DFT results

diamond cubic silicon (Fd-3m, cubic), gallium–vacancy pair, charge 0, spin 1/2, about Cs symmetry, nucleus: Si with 4 Si at 2.35 to 2.37 Å, 5.95 Å from the atom with the most spin, mean of 2 alike | DD-PBE0 on HSE06 geometries (remark: the isotropic part lacks core polarization) | isotropic ²⁹Si hyperfine coupling a: -14.5 MHz | axial ²⁹Si hyperfine coupling b (A∥ = a + 2b): -3.25 MHz